Simulation summary

r2SCAN meta-GGA predicts that ordered TiGe0.5Si1.5 (space group P4/mmm, no. 123) has an enthalpy of formation of -0.27 eV per atom.

WC gives Cd1 K2 Mg1 Sb2 (space group P-4m2, no. 115) an enthalpy of formation of -0.51 eV per atom.

SevenNet-0 (machine-learned potential) gives RuPt (space group P4/nmm) an enthalpy of formation of 0.01 eV per atom.

MACE-MPA-0 (machine-learned potential) gives GeSiCSn (space group P3m1) an enthalpy of formation of 0.36 eV per atom.

rSCAN gives Au1 Pt1 Ti6 (space group Pm-3, no. 200) an enthalpy of formation of -0.54 eV per atom.

DFT (PBEsol) predicts that Li1 P1 Sr1 (space group P63/mmc, no. 194) has an enthalpy of formation of -1.01 eV per atom.

optB86b-vdW gives Au1 Ba2 Cu1 O4 (space group P4/mmm, no. 123) (remark: doubtful: it includes the strain energy of another functional's geometry) an enthalpy of formation of -1.79 eV per atom.

DFT (PBEsol) gives ordered Ba0.75Sr0.25Mg (space group Im-3m, no. 229) an enthalpy of formation of -0.06 eV per atom.